{"formula": "m-zirconium dioxide", "case": "zirconium-site technetium, charge -1, spin 1, about C1 symmetry, nucleus: Zr with 7 O at 2.06 to 2.28 Å, 3.34 Å from the atom with the most spin", "xc": "r²SCAN on HSE06 geometries", "remark": "hardly checked against measurements for such a metal; the isotropic part is numerically unsure by about 3 MHz; the isotropic part lacks core polarization; in a test radical the isotropic part was over 25% off the all-electron value", "a_iso(⁹¹Zr) [MHz]": -4.34}
{"formula": "HfZrO4", "sg": "Pc", "case": "Al on Hf's site next to Ga on Hf's site, polar orthorhombic phase, Hf and Zr in alternate (001) planes, charge -1, spin 1/2, about C1 symmetry, nucleus: Zr with 7 O at 2.02 to 2.31 Å, 2.22 Å from the atom with the most spin", "xc": "r²SCAN on HSE06 geometries", "remark": "this charge is never the stable one; the isotropic part is numerically unsure by about 3 MHz; the isotropic part lacks core polarization; in a test radical the isotropic part was over 25% off the all-electron value", "a_iso(⁹¹Zr) [MHz]": 5.67}